{"formula": "nonpolar o-phase (Pbcn) Hf0.5Zr0.5O2 (100) film with 4 layers of metal ions and vacuum on both sides", "case": "indexed on a 4.9 × 5.7 × 5.2 Å cell, Hf and Zr in alternate planes, bare", "xc": "HSE06 on r2SCAN+rVV10 geometries", "remark": "not checked against measurements", "surface energy σ (mean of both faces) [J/m²]": 1.88, "energy with respect to the bulk monoclinic (P21/c) phase [meV per cation]": 953.6, "ΔE_bulk of the parent phase relative to the m-phase (P21/c) [meV per cation]": 84.1, "unsigned vacuum potential jump ΔV_vac between opposite faces [eV]": 0.00}
{"formula": "a free-standing (110) film of 6 cation layers cut from tetragonal (P42/nmc) ZrO2", "case": "indexed on a 3.6 × 3.6 × 5.2 Å cell, at +1.5% biaxial strain, bare, held to its symmetry", "xc": "r2SCAN+rVV10", "remark": "not checked against measurements; keeps its phase only while its symmetry is held", "surface energy σ (mean of both faces, relative to the equally strained crystal) [J/m²]": 2.23, "E − E_bulk(monoclinic P21/c, unstrained) [meV per cation]": 710.8, "excess energy over the most stable geometry identified for the same slab [meV per cation]": 138, "unsigned vacuum potential jump ΔV_vac between opposite faces [eV]": 0.00}
{"formula": "unsupported (100) nanosheet comprising 4 cationic layers of m-HfO2 (P21/c)", "case": "bare", "xc": "one-shot HSE06 on r2SCAN+rVV10 orbitals and geometries", "remark": "not checked against measurements", "surface energy σ (mean of both faces) [J/m²]": 1.82, "energy with respect to the bulk monoclinic (P21/c) phase [meV per cation]": 772.8}